First-principles data

Calculations on ZrRhSi (space group P-62m) with r2SCAN yield a zz component of the Zr electric-field-gradient tensor in its principal axis system of 0.82 ×10²¹ V/m², an EFG asymmetry parameter η at the Zr site of 0.14, an abs(CQ) for Zr of 3.51 MHz, a highest NQR transition frequency for Zr of 1.05 MHz, a zz component of the Rh electric-field-gradient tensor in its principal axis system of -2.70 ×10²¹ V/m² and an EFG asymmetry parameter η at the Rh site of 0.39.

Calculations on Nb3CuAl3Si2 (space group P-62m) with r2SCAN yield a zz component of the Nb electric-field-gradient tensor in its principal axis system of 0.85 ×10²¹ V/m², an EFG asymmetry parameter η at the Nb site of 0.21, an abs(CQ) for Nb of 6.60 MHz, a highest NQR transition frequency for Nb of 1.10 MHz, a zz component of the Cu electric-field-gradient tensor in its principal axis system of 4.12 ×10²¹ V/m² and an EFG asymmetry parameter η at the Cu site of 0.00.

Calculations on MgTi (space group P4/nmm) with r2SCAN yield a zz component of the Mg electric-field-gradient tensor in its principal axis system of -0.90 ×10²¹ V/m², an EFG asymmetry parameter η at the Mg site of 0.00, an abs(CQ) for Mg of 4.31 MHz, a highest NQR transition frequency for Mg of 1.29 MHz, a zz component of the Ti electric-field-gradient tensor in its principal axis system of -0.64 ×10²¹ V/m² and an EFG asymmetry parameter η at the Ti site of 0.00.

With r2SCAN, we obtain for Tl2P2S6 (space group Immm) a zz component of the Tl electric-field-gradient tensor in its principal axis system of 1.01 ×10²¹ V/m², an EFG asymmetry parameter η at the Tl site of 0.36, a zz component of the P electric-field-gradient tensor in its principal axis system of -4.62 ×10²¹ V/m² and an EFG asymmetry parameter η at the P site of 0.53.

With r2SCAN, we obtain for Ca12Cu6Al (space group Im-3) a zz component of the Ca electric-field-gradient tensor in its principal axis system of 1.49 ×10²¹ V/m², an EFG asymmetry parameter η at the Ca site of 0.39, an abs(CQ) for Ca of 1.47 MHz, a highest NQR transition frequency for Ca of 0.309 MHz, a zz component of the Cu electric-field-gradient tensor in its principal axis system of 3.24 ×10²¹ V/m² and an EFG asymmetry parameter η at the Cu site of 0.03.

With r2SCAN+U, we obtain for ZnFeVO4 (space group C2/m) a zz component of the Zn electric-field-gradient tensor in its principal axis system of -0.60 ×10²¹ V/m², an EFG asymmetry parameter η at the Zn site of 0.07, an abs(CQ) for Zn of 1.76 MHz, a highest NQR transition frequency for Zn of 0.528 MHz, a zz component of the Fe electric-field-gradient tensor in its principal axis system of -1.93 ×10²¹ V/m² and an EFG asymmetry parameter η at the Fe site of 0.46.

Calculations on InSn5Se6 (space group C2/m) with r2SCAN+rVV10 yield a zz component of the In electric-field-gradient tensor in its principal axis system of -0.72 ×10²¹ V/m², an EFG asymmetry parameter η at the In site of 0.13, an abs(CQ) for In of 13.5 MHz and a highest NQR transition frequency for In of 2.24 MHz.

Calculations on C12H25NO13 (space group P1) with r2SCAN+rVV10 yield a zz component of the N electric-field-gradient tensor in its principal axis system of -5.26 ×10²¹ V/m², an EFG asymmetry parameter η at the N site of 0.36, an abs(CQ) for N of 2.60 MHz and a highest NQR transition frequency for N of 2.18 MHz.

With r2SCAN, we obtain for Y8IrPd2 (space group C2/m) a zz component of the Pd electric-field-gradient tensor in its principal axis system of -9.03 ×10²¹ V/m², an EFG asymmetry parameter η at the Pd site of 0.43, an abs(CQ) for Pd of 144 MHz and a highest NQR transition frequency for Pd of 41.8 MHz.

With r2SCAN, we obtain for TlCeO(PO4) (space group C2/c) a zz component of the Tl electric-field-gradient tensor in its principal axis system of -14.0 ×10²¹ V/m², an EFG asymmetry parameter η at the Tl site of 0.74, a zz component of the Ce electric-field-gradient tensor in its principal axis system of 25.2 ×10²¹ V/m², an EFG asymmetry parameter η at the Ce site of 0.54, a zz component of the P electric-field-gradient tensor in its principal axis system of 0.59 ×10²¹ V/m² and an EFG asymmetry parameter η at the P site of 0.19.

Calculations on Ra3Rh(CN)3 (space group P63/m) with r2SCAN yield a zz component of the N electric-field-gradient tensor in its principal axis system of -3.94 ×10²¹ V/m², an EFG asymmetry parameter η at the N site of 0.75, an abs(CQ) for N of 1.95 MHz and a highest NQR transition frequency for N of 1.82 MHz.

With r2SCAN, we obtain for BaCaHfZrO6 (space group F-43m) a zz component of the Ba electric-field-gradient tensor in its principal axis system of 0.00 ×10²¹ V/m², a zz component of the Ca electric-field-gradient tensor in its principal axis system of 0.00 ×10²¹ V/m², a zz component of the Hf electric-field-gradient tensor in its principal axis system of 0.00 ×10²¹ V/m², a zz component of the Zr electric-field-gradient tensor in its principal axis system of 0.00 ×10²¹ V/m², a zz component of the O electric-field-gradient tensor in its principal axis system of 2.13 ×10²¹ V/m² and an EFG asymmetry parameter η at the O site of 0.64.

Calculations on Cs3Ba2CeO6 (space group C2/m) with r2SCAN yield a zz component of the Ba electric-field-gradient tensor in its principal axis system of 21.4 ×10²¹ V/m², an EFG asymmetry parameter η at the Ba site of 0.03, an abs(CQ) for Ba of 122 MHz and a highest NQR transition frequency for Ba of 61.0 MHz.

Calculations on AgZr2TeO8 (space group C2/m) with r2SCAN yield a zz component of the Ag electric-field-gradient tensor in its principal axis system of -10.2 ×10²¹ V/m², an EFG asymmetry parameter η at the Ag site of 0.67, a zz component of the Zr electric-field-gradient tensor in its principal axis system of 8.36 ×10²¹ V/m², an EFG asymmetry parameter η at the Zr site of 0.33, an abs(CQ) for Zr of 35.6 MHz and a highest NQR transition frequency for Zr of 10.5 MHz.

With r2SCAN+rVV10, we obtain for RbKPaBr6 (space group P-31c) a zz component of the Rb electric-field-gradient tensor in its principal axis system of 1.61 ×10²¹ V/m², an EFG asymmetry parameter η at the Rb site of 0.00, an abs(CQ) for Rb of 5.19 MHz, a highest NQR transition frequency for Rb of 2.60 MHz, a zz component of the K electric-field-gradient tensor in its principal axis system of 0.66 ×10²¹ V/m² and an EFG asymmetry parameter η at the K site of 0.00.

Calculations on indium arsenide (InAs) (space group P4_2/mnm) with r2SCAN+rVV10 yield a zz component of the In electric-field-gradient tensor in its principal axis system of 5.21 ×10²¹ V/m², an EFG asymmetry parameter η at the In site of 0.04, an abs(CQ) for In of 97.2 MHz, a highest NQR transition frequency for In of 16.2 MHz, a zz component of the As electric-field-gradient tensor in its principal axis system of 0.91 ×10²¹ V/m² and an EFG asymmetry parameter η at the As site of 0.69.

With r2SCAN+U, we obtain for columbite-type NiV2O6 (space group Pbcn) a zz component of the Ni electric-field-gradient tensor in its principal axis system of -1.04 ×10²¹ V/m², an EFG asymmetry parameter η at the Ni site of 0.15, an abs(CQ) for Ni of 4.09 MHz, a highest NQR transition frequency for Ni of 2.05 MHz, a zz component of the V electric-field-gradient tensor in its principal axis system of 4.43 ×10²¹ V/m² and an EFG asymmetry parameter η at the V site of 0.26.

With r2SCAN+U, we obtain for CdZnNi2F8 (space group Cmmm) a zz component of the Ni electric-field-gradient tensor in its principal axis system of -2.21 ×10²¹ V/m², an EFG asymmetry parameter η at the Ni site of 0.16, an abs(CQ) for Ni of 8.68 MHz and a highest NQR transition frequency for Ni of 4.36 MHz.

Calculations on Hf2V3Rh (space group R-3m) with r2SCAN yield a zz component of the Hf electric-field-gradient tensor in its principal axis system of -10.3 ×10²¹ V/m², an EFG asymmetry parameter η at the Hf site of 0.00, an abs(CQ) for Hf of 837 MHz, a highest NQR transition frequency for Hf of 179 MHz, a zz component of the V electric-field-gradient tensor in its principal axis system of 0.97 ×10²¹ V/m² and an EFG asymmetry parameter η at the V site of 0.90.

Calculations on Ra2YCr3O8 (space group P4/mmm) with r2SCAN+U yield a zz component of the Ra electric-field-gradient tensor in its principal axis system of 18.1 ×10²¹ V/m², an EFG asymmetry parameter η at the Ra site of 0.00, a zz component of the Y electric-field-gradient tensor in its principal axis system of -0.04 ×10²¹ V/m² and an EFG asymmetry parameter η at the Y site of 0.00.

With r2SCAN+rVV10, we obtain for Rb2AgAsCl6 (space group Fm-3m) a zz component of the Rb electric-field-gradient tensor in its principal axis system of 0.00 ×10²¹ V/m², a zz component of the Ag electric-field-gradient tensor in its principal axis system of 0.00 ×10²¹ V/m², a zz component of the As electric-field-gradient tensor in its principal axis system of 0.00 ×10²¹ V/m², a zz component of the Cl electric-field-gradient tensor in its principal axis system of 16.1 ×10²¹ V/m², an EFG asymmetry parameter η at the Cl site of 0.00 and an abs(CQ) for Cl of 31.8 MHz.

With r2SCAN+rVV10, we obtain for CuAsO2 (space group P-1) a zz component of the Cu electric-field-gradient tensor in its principal axis system of -8.39 ×10²¹ V/m², an EFG asymmetry parameter η at the Cu site of 0.17, an abs(CQ) for Cu of 44.6 MHz, a highest NQR transition frequency for Cu of 22.4 MHz, a zz component of the As electric-field-gradient tensor in its principal axis system of -26.0 ×10²¹ V/m² and an EFG asymmetry parameter η at the As site of 0.61.

With r2SCAN+U+rVV10, we obtain for Tl2InVCl6 (space group P-1) a zz component of the V electric-field-gradient tensor in its principal axis system of 7.17 ×10²¹ V/m², an EFG asymmetry parameter η at the V site of 0.34, an abs(CQ) for V of 9.02 MHz and a highest NQR transition frequency for V of 1.91 MHz.

Calculations on Rb2BaCeS4 (space group Imma) with r2SCAN+rVV10 yield a zz component of the Ba electric-field-gradient tensor in its principal axis system of -12.1 ×10²¹ V/m², an EFG asymmetry parameter η at the Ba site of 0.56, an abs(CQ) for Ba of 69.2 MHz, a highest NQR transition frequency for Ba of 36.4 MHz, a zz component of the Ce electric-field-gradient tensor in its principal axis system of 11.2 ×10²¹ V/m² and an EFG asymmetry parameter η at the Ce site of 0.95.

Calculations on La4Zn2GaAl (space group R-3m) with r2SCAN yield a zz component of the Zn electric-field-gradient tensor in its principal axis system of 0.00 ×10²¹ V/m², a zz component of the Ga electric-field-gradient tensor in its principal axis system of 0.21 ×10²¹ V/m², an EFG asymmetry parameter η at the Ga site of 0.00, an abs(CQ) for Ga of 0.879 MHz, a highest NQR transition frequency for Ga of 0.439 MHz and a zz component of the Al electric-field-gradient tensor in its principal axis system of -0.09 ×10²¹ V/m².

Calculations on β-sodium thioantimonate with r2SCAN yield a zz component of the Na electric-field-gradient tensor in its principal axis system of -0.72 ×10²¹ V/m², an EFG asymmetry parameter η at the Na site of 0.00, an abs(CQ) for Na of 1.81 MHz, a highest NQR transition frequency for Na of 0.904 MHz, a zz component of the Sb electric-field-gradient tensor in its principal axis system of 0.00 ×10²¹ V/m² and a zz component of the S electric-field-gradient tensor in its principal axis system of 19.3 ×10²¹ V/m².

Calculations on Na3AlV2O8 (space group P-3m1) with r2SCAN yield a zz component of the Al electric-field-gradient tensor in its principal axis system of -0.26 ×10²¹ V/m², an EFG asymmetry parameter η at the Al site of 0.00, an abs(CQ) for Al of 0.932 MHz, a highest NQR transition frequency for Al of 0.280 MHz, a zz component of the V electric-field-gradient tensor in its principal axis system of -4.71 ×10²¹ V/m² and an EFG asymmetry parameter η at the V site of 0.00.

Calculations on Ti2Mn3Al (space group P4/mmm) with r2SCAN yield a zz component of the Ti electric-field-gradient tensor in its principal axis system of 1.88 ×10²¹ V/m², an EFG asymmetry parameter η at the Ti site of 0.00, an abs(CQ) for Ti of 11.2 MHz, a highest NQR transition frequency for Ti of 2.40 MHz, a zz component of the Al electric-field-gradient tensor in its principal axis system of -1.54 ×10²¹ V/m² and an EFG asymmetry parameter η at the Al site of 0.00.

With r2SCAN+rVV10, we obtain for C6H8Cl2N4S2 (space group P21/c) a zz component of the S electric-field-gradient tensor in its principal axis system of 19.3 ×10²¹ V/m², an EFG asymmetry parameter η at the S site of 0.78, an abs(CQ) for S of 32.4 MHz, a highest NQR transition frequency for S of 17.7 MHz, a zz component of the Cl electric-field-gradient tensor in its principal axis system of 2.21 ×10²¹ V/m² and an EFG asymmetry parameter η at the Cl site of 0.48.

Calculations on BaMnCl5 (space group Cc) with r2SCAN+U+rVV10 yield a zz component of the Ba electric-field-gradient tensor in its principal axis system of 4.00 ×10²¹ V/m², an EFG asymmetry parameter η at the Ba site of 0.15, an abs(CQ) for Ba of 22.8 MHz, a highest NQR transition frequency for Ba of 11.5 MHz, a zz component of the Mn electric-field-gradient tensor in its principal axis system of 1.18 ×10²¹ V/m² and an EFG asymmetry parameter η at the Mn site of 0.74.

With r2SCAN+U, we obtain for CrZrSbO6 (space group P42nm) a zz component of the Cr electric-field-gradient tensor in its principal axis system of 0.93 ×10²¹ V/m², an EFG asymmetry parameter η at the Cr site of 0.26, an abs(CQ) for Cr of 3.37 MHz, a highest NQR transition frequency for Cr of 1.70 MHz, a zz component of the Zr electric-field-gradient tensor in its principal axis system of 7.27 ×10²¹ V/m² and an EFG asymmetry parameter η at the Zr site of 0.49.

Calculations on CaRuSi2 (space group P2_1/m) with r2SCAN yield a zz component of the Ca electric-field-gradient tensor in its principal axis system of 0.26 ×10²¹ V/m², an EFG asymmetry parameter η at the Ca site of 0.54, an abs(CQ) for Ca of 0.255 MHz, a highest NQR transition frequency for Ca of 0.053 MHz, a zz component of the Ru electric-field-gradient tensor in its principal axis system of 4.41 ×10²¹ V/m² and an EFG asymmetry parameter η at the Ru site of 0.30.